Task: estimate the r2SCAN+rVV10 result for a rhombohedral PdCoO₂(0001)/hexagonal BaAg₅(0001) junction, fit 2.
Answer: work of separation (WoS) 3.49 J m⁻², smallest cross-interface atomic separation 2.14 angstrom and CPD 4.77 eV

Task: estimate the r2SCAN+rVV10 result for a TiO₂(101) (P4₂/mnm)/grossite CaAl₄O₇(100) junction.
Answer: work of separation (WoS) 1.29 J m⁻², smallest cross-interface atomic separation 1.84 angstrom and interface dipole barrier 1.12 eV

Task: estimate the r2SCAN+rVV10 result for a hexagonal Zn(0001)/cubic Ge(111) junction (remark: this method failed a lab check: work of separation).
Answer: work of separation (WoS) 1.35 J m⁻²

Task: estimate the r2SCAN+rVV10 result for a cubic InP(100)/cubic KMnF₃(100) junction.
Answer: work of separation (WoS) 0.800 J m⁻², smallest cross-interface atomic separation 2.21 angstrom and interface dipole barrier 0.573 eV